DFT results

compound  case  theory  remark  chemisorption or physisorption energy (negative if bound) [eV]  weakening of adsorption relative to the clean surface (positive if weaker) [eV]
NiCp2 adsorbed on Ni/Si-terminated NiSi(111) precovered with 1.9 (Cp) per nm²  1.54 nm² cell  rev-vdW-DF2  this method missed its lab check on clean surfaces  -1.48  0.42